DFT results

DFT-PBE run on zinc-blende CdS [F-43m], (110) surface, 4.2 Å film finished: surface energy = 0.28 J/m2
PET-OMat-S (machine-learned potential) run on In3PAsSb [P3m1], neutral P-on-As antisite, 24-atom cell, from the pure elements finished: defect formation energy = 0.09 eV
DFT (LDA) run on Ag3Zn [P6_3/mmc, No. 194], neutral interstitial C atom (C_i), simulation box of 24 atoms (remark: doubtful) finished: density of states within about 0.4 eV of the Fermi level = 0.266 states/eV per atom
PET-MAD-S 1.6 (machine-learned potential) run on PtBi2 [I4/mmm], (100) surface, 5.1 Å film finished: surface energy = 0.61 J/m2
DFT-PBE run on (11-20) Cd2SeTe surface [P3m1, No. 156], 4.4 Å thick film finished: calculated smallest direct gap = 2.195 eV
DFT-PBEsol run on ScInAlGaO6 [Cm] finished: mean distance from In to its 6 nearest neighbours = 2.170 Å, mean distance from Sc to its 6 nearest neighbours = 2.125 Å
HSE06@PBE run on (110) β-Mg2P2O7 surface [C2/m, No. 12], 15.0 Å thick film finished: electron affinity = 1.90 eV
PBE+D3 run on BaLiB3S6 [Cc, No. 9] finished: mean electron mass = 1.71 m_e
DFT-r2SCAN run on (100) GaIn2Te3 surface [Immm, No. 71], 4.3 Å thick film finished: work function = 4.79 eV
DFT-PBEsol run on (001) TiCr2S4 surface [C2/m, No. 12], 5.3 Å thick film finished: density of states within about 0.2 eV of the Fermi level = 0.758 states/eV per atom, spin polarisation near the Fermi level = 23.25 %, largest spin moment on one atom = 1.346 μB
DFT-PBEsol run on NbTaLi2O6 [C2, No. 5] finished: volume = 11.9 Å³/atom
DFT-PBEsol run on ZrTa4C5 [R-3m], neutral Zr vacancy, 40-atom cell finished: density of states within about 0.4 eV of the Fermi level = 0.288 states/eV per atom
DFT-r2SCAN run on (111) fcc Cu surface, 16.8 Å thick film finished: work function = 4.79 eV; vs measured: work function = 4.94 eV (single crystal, (111) face, clean surface)
DFT-HSE06 run on Ti2SrPbO6 [P4/mmm, No. 123] finished: calculated band gap = 3.26 eV; vs measured: Pb0.5Sr0.5TiO3 (alloy): optical gap = 3.55 eV (film)
DFT-r2SCAN run on SnAu2Sc2Ge [P-4m2, No. 115] (remark: doubtful: the gap is so narrow that the bands may be inverted) finished: mean electron mass = 0.57 m_e
DFT-PBE run on WP, (100) film, about 9 Å thick finished: work function = 4.94 eV